Calculated properties

Compound & System & Functional & Remark & Log10 of the equilibrium fractional coverage by the intact molecule, ignoring reactions (250 °C) \\
\hline
wurtzite CoO(0001) with 5.7 bridging OH per nm² (a model of cobalt's native oxide) & H2 adsorbed on a full inhibitor layer of acetylacetone (enol) (bound by Hacac + OH* → C5H7O2* + H2O; 2.8 per nm²), 1.40 nm² cell, gas at 10 Pa & transition-state theory on rev-vdW-DF2//r2SCAN+rVV10 & r2SCAN+rVV10 missed its lab check on layers' densities and losses; this method nearly closes the oxide's gap & -8.2 \\
methyl-functionalized amorphous SiO$_2$ (model of SiOCH) with 2.8 Si-CH$_3$/nm² and 1.4 OH/nm² & tricarbonyl(trimethylenemethane)ruthenium adsorbed on a full inhibitor layer of (dimethylamino)dimethyl(3,3,3-trifluoropropyl)silane (bound by SiMe2(C2H4CF3)(NMe2) + H* → SiC5H10F3* + C2H7N; 0.7 per nm²), 1.45 nm² surface unit cell, gas-phase pressure of 10 Pa & transition-state theory on ωB97M-V//r2SCAN+rVV10 & not checked against measurements; one patch of a glass that a learned potential made; the slab may have a lower form; with estimated vibrations & -8.4 \\
clean W(110) & tricarbonyl(cycloheptatriene)molybdenum adsorbed on a full inhibitor layer of aniline (bound by aniline → C6H6N* + ½ H2; 2.0 per nm²), less one molecule per cell,, 1.48 nm² surface unit cell, gas-phase pressure of 10 Pa & transition-state theory on optB88-vdW//r2SCAN+rVV10 & not checked against measurements; the adsorbed molecule has taken so much charge that it has all but reacted; with estimated vibrations & 0.0 \\
clean Cu(111) & trimethylamine adsorbed, 0.88 nm² surface unit cell, gas-phase pressure of 10 Pa & transition-state theory on optB88-vdW//r2SCAN+rVV10 & not checked against measurements & -4.6 \\